Simulation summary

A neutral platinum-on-rhodium antisite in tetragonal PtRh [I4_1/amd] (32-atom cell) was studied in mBEEF, where its near-Fermi-level density of states (DOS, window half-width ≈ 0.4 eV) equals 1.498 states/eV per atom. tetragonal Mg5SSe4 [I-4] was studied in PBEsol, where its formation enthalpy equals -1.25 eV/atom.